DFT results

| compound | space group | method | V/N [Å³ per atom] |
|---|---|---|---|
| STeW | #186 | DFT (r2SCAN) | 22.3 |
| CScSiY2 | #63 | DFT (r2SCAN) | 20.5 |
| AlSSi | #166 | hybrid DFT (HSE06) | 23.0 |
| Hg2Ir3Sc4 | #65 | DFT (r2SCAN) | 18.7 |
| Au2C3Ti4 | #164 | DFT (r2SCAN) | 12.7 |
| Be2Pd3Y | #191 | DFT (r2SCAN) | 14.8 |
| Ag2As6In8SbTe3 | #5 | DFT (r2SCAN) | 30.5 |
| Ta5Nb4Cd3P6S6 | P-62m | DFT (r2SCAN) | 18.2 |
| GaO16Sn11Sr4 | #1 | hybrid DFT (HSE06) | 18.6 |
| NaO3Re | #11 | DFT (r2SCAN) | 11.0 |
| Cl2SeTl4 | #122 | r2SCAN+rVV10 | 30.1 |
| CsHHf20Te8 | #6 | r2SCAN+rVV10 | 27.6 |
| B8Cu16Ga6S32TiZn | #81 | r2SCANh | 16.3 |
| MgN4Sc2Sn | #139 | DFT (r2SCAN) | 11.3 |
| Al4Ni3O9 | #2 | DFT (r2SCAN) | 9.3 |
| LiNi5Sn3 | #63 | DFT (r2SCAN) | 13.8 |